Simulation summary

InPd4Sc2Y (space group R-3m), neutral Y_In defect, 32-atom supercell, referenced to the pure elements by HSE (remark: doubtful: it includes the strain energy of another functional's geometry) -> formation energy 0.34 eV
Ir4Mg3Nb (space group P4/mmm) by HSE -> density of states within about 0.4 eV of the Fermi energy 0.214 states/eV per atom
Bi2Al4O9 (space group Pbam), Ag substituting for Al (4-fold site), 1 in 8 by HSE -> unit-cell parameter a 7.635 Å, unit-cell edge length b 8.267 Å, c lattice constant 5.743 Å, average distance from the dopant site to its 4 nearest neighbors 2.042 Å, relative variation of the volume per atom 1.222 %
AlF6Fr2Tl (110) surface (space group Fm-3m), 12.9 Å thick film by HSE -> computed E_g^dir 5.917 eV
CaO3SrY (space group C2/m) by MACE-MPA-0 (machine-learned potential) -> modulus of rigidity (Hill average) 59.34 GPa, Young's modulus (Voigt–Reuss–Hill average) 145.2 GPa, highest Γ-point phonon frequency of the simulation cell 359.8 cm^-1, formation energy referenced to the P-3m1 phases of Ca2YO3 and Sr2YO3 12.22 meV per atom, Poisson's ratio (Voigt–Reuss–Hill average) 0.223, isotropic aggregate V_P 5.972 km/s
Al3AuGe2Y3 (10-10) surface (space group P-62m), 12.1 Å thick film by HSE -> computed band gap E_g 0.00 eV
La2MgNbO6 (space group R-3) by r²SCAN -> cell volume per atom 12.7 Å³/atom
N2NaTa (110) surface (space group I-42d), 7.5 Å thick film by GW (G₀W₀@r2SCAN) -> computed band gap E_g 2.33 eV
TiMnPtAl (space group F-43m), (110) surface, 8.5 Å film by r2SCAN+rVV10 -> surface energy 1.95 J/m^2
Hf4N4Ta (001) surface (space group I4/m), 9.1 Å thick film by GGA-PBEsol -> density of states within about 0.2 eV of the Fermi energy 0.325 states/eV per atom
As2MgO6 (11-20) surface (space group P-31m), 4.8 Å thick film by HSE -> average nearest-neighbour interatomic distance 1.760 Å, separation of the film's two opposite outermost atomic planes 4.179 Å, smallest interatomic separation 1.664 Å
Au6NiPd (100) surface (space group I4/mmm), 4.0 Å thick film by r²SCAN (remark: doubtful) -> work function φ 5.30 eV
Ta3TiV2C6 (space group P3m1) by GGA-PBEsol -> density of states within about 0.4 eV of the Fermi energy 0.401 states/eV per atom
AgBSe2 (space group P-1) by rVV10 -> softest optical mode frequency at q = 0 (negative if unstable) 43.45 cm^-1
BaCuK2N6O12 (space group Fmmm) by r²SCAN -> maximum site-projected spin moment 0.554 μB
AuGaZn4 (space group P4/mmm) by HSE -> density of states within about 0.4 eV of the Fermi energy 0.184 states/eV per atom